## α-AlLiSiO4 (space group R3)
r²SCAN results
bulk modulus: 99 GPa

## Zn6Pt3Sr2 (space group P-62m)
r²SCAN results
interband ε2 (0.5 eV): 80
interband ε2 (0.75 eV): 48
interband ε2 (1 eV): 26
interband ε2 (1.25 eV): 29
interband ε2 (1.5 eV): 27
interband ε2 (2 eV): 14

## ordered Ba0.75Sr0.25Cl2 (space group I4/mmm)
HSE results
calculated least direct gap: 6.61 eV
calculated band gap with spin-orbit coupling: 6.62 eV

## PmAgCsCl5 (space group C2/c)
r2SCAN+rVV10 shifted to the HSE06 gap results
refractive index at 589 nm (at 34° from a): 1.72
refractive index at 589 nm (at 51° from c): 1.76
refractive index at 589 nm (along b): 1.76

## Mg2Sr3 (space group P4/mbm)
r²SCAN results
states at the Fermi level per eV per atom of its element (Sr 4d): 1.03

## BaAgZn2 (space group Cmcm)
r²SCAN results
reflectance (450 nm): 54 %
reflectance (550 nm): 57 %
reflectance (633 nm): 59 %
reflectance (650 nm): 60 %

## Sr2BeO3 (space group Cmce)
r²SCAN results
distance to the next valence band: 0.00 eV

## SnCs2Br5Cl (space group I4mm)
HSE results
calculated least direct gap: 2.46 eV
calculated band gap with spin-orbit coupling: 2.38 eV
calculated least direct gap with spin-orbit coupling: 2.38 eV

## Ti2PdPtCu2In2 (space group P-4m2)
r²SCAN results
volume: 15.8 Å³/atom

## In2S3 (space group R-3)
r2SCAN shifted to the HSE06 gap results
refractive index at long wavelengths: 2.67
electronic permittivity: 7.15
refractive index at 589 nm: 2.99
birefringence at long wavelengths: 0.002
birefringence at 589 nm: 0.063
onset of direct absorption at 1 per μm: 1.91 eV
lab value: In2S3 (β, I41/amd): electronic permittivity = 6.5 (300 K, n-type); In2S3 (γ, P-3m1): refractive index = 3.06 (300 K, As-doped)

## RaNi2(AsO4)2 (space group R-3)
r2SCAN+U results
formation energy: -1.84 eV/atom

## InFrP2S7 (space group C2)
r2SCAN+SOC results
valence spin splitting: 1 meV
valence spin splitting coefficient α: 0.05 eV Å
conduction spin splitting: 4 meV

## La4YS5 (space group I4/m)
r²SCAN results
volume: 24.6 Å³/atom

## FeO (space group C2/c)
r2SCAN+U results
electron mass (at 14° from a): 0.33 m_e
electron mass (along b): 0.34 m_e
electron mass (at 14° from the normal to the ab plane): 0.35 m_e

## Ag4Sc5Si6 (space group Immm)
r²SCAN results
field gradient Vzz (Ag): -2.85 ×10²¹ V/m²
field gradient's asymmetry (Ag): 0.81

## CaSiTeO6 (space group P-31c)
r²SCAN results
bulk over shear modulus: 1.82
longitudinal sound speed: 7.03 km/s
transverse sound speed: 3.96 km/s
mean sound speed: 4.40 km/s
Debye temperature: 576 K
minimum lattice thermal conductivity: 1.6 W/(m K)